Simulation summary

AgAu<sub>4</sub>SbSn<sub>2</sub> (space group Pmm2) by SG4 → density of states N(E) averaged over approximately E<sub>F</sub> ± 0.2 eV 0.350 states/eV per atom
Ag<sub>4</sub>Pt<sub>3</sub>Sr<sub>2</sub> (space group Fmmm) by HSE06 hybrid DFT → density of states N(E) averaged over approximately E<sub>F</sub> ± 0.2 eV 0.258 states/eV per atom
BiPd<sub>2</sub>Te (space group P-6m2), +2.4% uniaxial strain along [1-100], other dimensions held by MS-PBEl → density of states N(E) averaged over approximately E<sub>F</sub> ± 0.2 eV 0.526 states/eV per atom, mean Fermi velocity ⟨v<sub>F</sub>⟩ 5.864 10⁵ m/s
CuRh<sub>4</sub>Mo (space group I422) by WC → density of states N(E) averaged over approximately E<sub>F</sub> ± 0.2 eV 1.180 states/eV per atom
In<sub>2</sub>Cu<sub>2</sub>NiAgZr<sub>2</sub> (space group P-4m2) by r2SCAN meta-GGA → density of states N(E) averaged over approximately E<sub>F</sub> ± 0.2 eV 0.246 states/eV per atom
Bi<sub>2</sub>SnMg (space group Pmmn) by r2SCAN meta-GGA → density of states N(E) averaged over approximately E<sub>F</sub> ± 0.2 eV 0.343 states/eV per atom
antimony monophosphide (space group C2/m), at 1 GPa by TM → density of states N(E) averaged over approximately E<sub>F</sub> ± 0.2 eV 0.216 states/eV per atom, mean Fermi velocity ⟨v<sub>F</sub>⟩ 10.14 10⁵ m/s
PbNi<sub>6</sub>Ti (space group P4/mmm) by BLYP → density of states N(E) averaged over approximately E<sub>F</sub> ± 0.2 eV 0.449 states/eV per atom